crystal; symmetry; functional; result
triclinic K3Pb2Cl8; P-1; r²SCAN+rVV10; formation energy -1.67 eV per atom
rhombohedral CrSbO3; R-3; r²SCAN+U; average volume per atom 15.5 Å³ per atom